DFT results

Task: estimate the r2SCAN+rVV10 result for the reaction Si2H6(g) → SiH3* + SiH3* (dissociative adsorption; the two halves go to facing atoms of two dimer rows) at whichever two nearby dimer atoms give the lowest path (bare Si and bare Si) on 2×1-reconstructed clean Si(001) surface at −1.5% biaxial in-plane strain (periodic surface cell, 2.29 nm²).
Answer: ZPE(TS) − ZPE(adsorbed state) 0.01 eV, ZPE correction to the apparent activation barrier, measured from the separated reactants 0.03 eV and ZPE shift of the initial-state adsorption energy (before reaction) 0.02 eV

Q: What does r2SCAN+rVV10 give for the reaction O-WF5* + AlHMe2 → O-WHF4* + AlMe2F (ligand swap with a co-reactant; following O-H* + WF6 → O-WF5* + HF; the grafted W is bonded to one O of the surface) on α-cristobalite SiO2(101) with 4.9 single silanols per nm² (1.63 nm² cell)?
A: The ZPE(TS) − ZPE(adsorbed state) is 0.00 eV, the ZPE correction to the apparent activation barrier, measured from the separated reactants is 0.08 eV, the ZPE shift of the initial-state adsorption energy (before reaction) is 0.08 eV and the zero-point energy correction to the reaction energy from the separated reactants to the separated products is 0.05 eV.